{"compound": "Zr(NMe2)4 adsorbed on GaN(0001), with OH on three in four of the top Ga atoms and H2O on the rest", "system": "coverage 0.95 per nm², reacted: ZrC8H26N4 (with H2 from the surface, on O)", "method": "ωB97M-V//r²SCAN+rVV10", "remark": "not checked against measurements; the slab has an unscreened polarization field; the surface is metastable, as it has a lower form; other products may be lower", "reactive adsorption energy from the gas (negative if exothermic) [eV]": -3.58}
{"compound": "reaction Rh(C2H4)2(acac)(g) + 1/2 CH3OH(g) → Rh(s) + Hacac(g) + 2 C2H4(g) + 1/2 HCHO(g)", "system": "Hacac: acetylacetone (enol), acac: acetylacetonate", "method": "CCSD(T) with measured sublimation enthalpies", "reaction enthalpy at 298 K [eV]": 0.23}
{"compound": "gaseous RhCp(cod)", "system": "name: (1,5-cyclooctadiene)(cyclopentadienyl)rhodium", "method": "binary-encounter-Bethe (BEB) theory on G0W0 levels//ωB97X-D3(BJ)", "remark": "not checked against measurements", "electron-impact ionization rate coefficient (Maxwellian electrons, kT = 2 eV) [m³/s]": 2.4e-15, "electron-impact ionization rate coefficient (Maxwellian electrons, kT = 3 eV) [m³/s]": 1.4e-14, "electron-impact ionization rate coefficient (Maxwellian electrons, kT = 5 eV) [m³/s]": 7.3e-14, "electron-impact ionization rate coefficient (Maxwellian electrons, kT = 10 eV) [m³/s]": 3.3e-13}
{"compound": "Co", "space_group": "Fm-3m", "system": "silver impurity atom on the (111) facet, unreconstructed, with the B step (close-packed, with a triangular microfacet), on the vicinal (332) surface with terraces 11.3 Å wide, one Ag per 7.3 Å of step, with Ag in place of a top-layer Co atom in the terrace's middle", "method": "DFT-PBEsol", "height above the unrelaxed terrace [Å]": 0.48, "shortest Ag-Co distance [Å]": 2.55}
{"compound": "NbN", "space_group": "P-6m2", "system": "F diffusing interstitially", "method": "PBEsol on rescaled r²SCAN geometries", "remark": "not checked against measurements", "migration barrier for diffusion in three dimensions (without zero-point energy) [eV]": 3.96, "migration barrier for diffusion in three dimensions (with zero-point energy from r2SCAN) [eV]": 3.92}
{"compound": "bare alpha-Al2O3 (1-102)", "system": "C atom (in C5H7O2; bonded to O and 2 C; one of 2 alike) of reacted acetylacetone (enol) (split into C5H7O2 (on Al) and H (on O)), coverage 0.82 per nm²", "method": "r²SCAN on r²SCAN+rVV10 geometries", "remark": "other products may be lower; less sure, as electrons probably drifted into a level that the hole pulls down", "Bader charge of C (with the core hole, counting its charge) [e]": -0.39, "adsorbate's gain of Bader electrons with the core hole (which overstates the charge transfer)": 0.17}
{"compound": "vacuum-separated ZrO2 (-111) slab containing 6 cation layers and constructed from the monoclinic structure (space group P21/c)", "system": "with 2 H2O taken up on each face, doped with 1 La for Zr and 1 interstitial H per 44 Å² cell, dopants in the outermost cation layer", "method": "one-shot HSE06 on r²SCAN+rVV10 orbitals and geometries", "remark": "not checked against measurements; sensitive to the arrangement of H; the k-mesh can miss a band edge", "ionisation energy (face near the dopants) [eV]": 6.66, "ionisation energy (far face) [eV]": 7.33, "electron affinity (face near the dopants) [eV]": 1.28, "electron affinity (far face) [eV]": 1.95, "theoretical band gap (counting any surface states) [eV]": 5.38}
{"compound": "interstitial H near the interface of amorphous HfO2 on monolayer WS2", "system": "5.6 Å into the amorphous HfO2 from interface 2, bonded to 1 O at charge +1, bonded to 3 Hf at charge -1", "method": "r²SCAN+rVV10", "remark": "one site in one model; a metastable level in HSE06; the H stays a proton, with its electrons on the stack's own atoms; the same calculation in HSE06 missed its lab check", "transition level above valence band of monolayer WS2 (0/-1) [eV]": 0.28}